First-principles data

LDA run on BP on WSSe in AbA Ca stacking, WSSe ordered Se-W-S from the bottom, bottom-up stacking notation, uppercase anions, strained into a commensurate 1×1 cell (remark: not checked against measurements) finished: ΔE w.r.t. AbA Bc stacking = 44.00 meV per unit cell, spacing of the atomic planes bounding the van der Waals gap = 3.509 Å, electrostatic potential difference (vacuum above minus vacuum below) = -520.3 mV, interlayer breathing frequency ωLB in the rigid-layer model = 45.7 cm^-1